Calculations on rock salt scandium monophosphide with r²SCAN yield a bulk modulus of 103 GPa.
With r²SCAN, we obtain for Th₂Co₆B [#225] a calculated band gap of 0.00 eV.
With r²SCAN, we obtain for Si3As4 [P-43m] an electronic permittivity by r2SCAN of 13.55.
With r²SCAN+U+rVV10, we obtain for CsMoBr₆ [#166] a density of 4.44 g/cm³ and an energy above competing phases of 116 meV/atom.
With r²SCAN, we obtain for K₃EuV₂O₈ [#11] a bulk modulus of 47 GPa.
Calculations on Y2NiMnO6 [P21/c] with r²SCAN+U yield a free path beyond which half of the heat is carried at 300 K by the Boltzmann equation in r2SCAN+U of 51.2 nm and a share of the heat-carrying phonons' scattering that is by four-phonon collisions at 300 K by the Boltzmann equation in r2SCAN+U of 4.4 %.
Calculations on Fe₇Ti₅O₁₈ [#1] with HSE06 yield a highest vibration at Γ, without the longitudinal shift, in HSE06 of 728 cm⁻¹, a scattering efficiency of the strongest Raman line above 50 cm⁻¹ in HSE06 of 11062.2 10⁻⁹ per cm and steradian, a scattering efficiency of all the Raman lines above 50 cm⁻¹, longitudinal ones aside, in HSE06 of 61175.2 10⁻⁹ per cm and steradian, a share of the strongest Raman line in the spectrum's area, in HSE06 of 18 % and a frequency of the strongest Raman line in HSE06 of 113 cm⁻¹.
With Boltzmann equation in r²SCAN, we obtain for ZnBeTe2 [P-4m2] a share of the lattice thermal conductivity that is tunnelling between modes at 300 K by the Boltzmann equation in r2SCAN of 0.20 %, a ratio of the lattice thermal conductivity in r2SCAN at 300 K in the best direction to that in the worst of 1.2, a lattice thermal conductivity in r2SCAN at 300 K in the worst direction of 17.66 W/(m K), a mean width of the phonons, as a share of their frequency, in r2SCAN at 300 K of 0.5 % and a mean lattice thermal conductivity at 300 K by the Boltzmann equation in r2SCAN of 20.06 W/(m K).
Calculations on SiTeS [#14] with r²SCAN+rVV10 yield a lowest optical vibration at Γ of 43 cm⁻¹, a highest vibration at Γ, with the longitudinal shift of 573 cm⁻¹ and a static permittivity across the layers of 5.28.
Calculations on a Sb₄Se₂S(112̄3) slab [#166] with r²SCAN+D4 yield a work function of 4.22 eV.
With full matrix elements in PBEsol, on HSE06's bands, we obtain for HgBeS₂ [#122] a hole mobility from full matrix elements of 24 cm²/(V s).
With r²SCAN, we obtain for the (131) surface of TaW5 [Cmmm] a surface energy of 3.46 J/m².
With r²SCAN, we obtain for a CaLaCrMoO₆(113̄) slab [#7] a surface energy of 1.43 J/m².
Calculations on CaAuP [#194] (wavelength: 827, thickness: 10) with r²SCAN yield a share of sunlight that a flat surface absorbs of 59 %, a transmittance of daylight through a film 10 nm thick of 24 %, a width of the hyperbolic range of photon energy of 0.00 eV and a contrast of the reflectance between polarisations at 827 nm of 1 points.
Calculations on W₃Si₄ [#139] with r²SCAN yield a formation energy of -0.26 eV per atom.
With r²SCAN+rVV10, from the optical spectrum, we obtain for La₄SnBi₂ [#122] a plasma energy of the free electrons of 1.51 eV.
With phonons at Γ and the response to a field (r²SCAN+rVV10), we obtain for MgAl₂Te₄ [#82] (temperature: 300, carriers: electrons, doping: 19) a static permittivity, as AMSET was given it of 8.5 and a polar phonon's effective energy of 34 meV.
With r²SCAN+rVV10, we obtain for an AlV₃O₉(101̄) slab [#15] a surface energy of 0.69 J/m².
Calculations on Mg₂ScSbO₆ [#146] with r²SCAN yield a density of 4.71 g/cm³, an energy above competing phases of -4 meV/atom and a cohesive energy of 5.45 eV/atom.
Calculations on La₂Pt₃P [#69] with r²SCAN, with independent particles yield a film's extinction coefficient k at 365 nm of 2.34 and a film's refractive index n at 365 nm of 2.52.
With PBEsol, we obtain for HfZr3N4 [P-3m1] a phonon-limited resistivity at 300 K of 23.2 μΩ cm.
Calculations on CaZn₂P₂ [#164] with strained cells' stresses (r²SCAN+rVV10) yield a longitudinal modulus, as AMSET was given it of 144 GPa.
Calculations on Ag2CuAsTe4 [I-4] with r²SCAN yield a transmittance of daylight through a film 10 nm thick of 37 %, a plasmonic quality −ε1/ε2 at 633 nm of 0.00, a reflectance at 633 nm of 36 %, a contrast of the reflectance between polarisations at 633 nm of 8 points and a redness a* less yellowness b* of -7.0.
Calculations on an ordered Hf₀.₂₅Zr₀.₇₅O₂(111) slab [#1] with r²SCAN+rVV10 yield a surface energy of 1.60 J/m².